First-principles data

Task: estimate the r2SCAN on HSE06 geometries result for the Nb-C pair (Nb_Zr–C_O) in monoclinic ZrO₂ (charge 0, spin 1/2, on the O site with 4 Zr at a mean 2.21 Å, about C1 symmetry, nucleus: Zr with 6 O at 2.04 to 2.32 Å and 1 C at 2.27 Å, 2.27 Å from the atom with the most spin) (remark: hardly checked against measurements for such a metal; this charge is never the stable one; the isotropic part lacks core polarization; in a test radical the isotropic part was over 25% off the all-electron value).
Answer: ⁹¹Zr dipolar hyperfine term T (A∥ = a_iso + 2T) -5.37 MHz